First-principles data

Q: What does HSE06 give for V6SnSb (Pm-3)?
A: The volume is 14.6 Å³/atom.

Q: What does r2SCAN give for In3Te2 (R-3m) (under an applied pressure of 2 GPa)?
A: The unit-cell edge length a is 4.303 angstrom, the length of lattice vector c is 27.52 angstrom, the mass density is 6.769 g/cm^3, the avg. NN distance r_NN is 3.050 angstrom, the shortest In–neighbor distance in the first coordination shell is 3.029 angstrom and the distance from indium to the furthest atom in its first coordination sphere is 3.132 angstrom.

Q: What does r2SCAN give for Ta3Cr2Rh (P4/mmm)?
A: The enthalpy of formation is -0.14 eV/atom.

Task: estimate the r2SCAN result for Co3PdNi2 (Amm2).
Answer: enthalpy of formation 0.02 eV/atom